DFT results

Task: estimate the PBEsol result for Hf2RhZn (Fm-3m, #225).
Answer: min. optical phonon freq. at Γ (imag. as negative) 83.71 cm^-1

Task: estimate the r2SCAN+rVV10 result for NiC2N2SeS (Cm, #8) (+1.5% uniaxial strain along [010]).
Answer: min. optical phonon freq. at Γ (imag. as negative) 113.4 cm^-1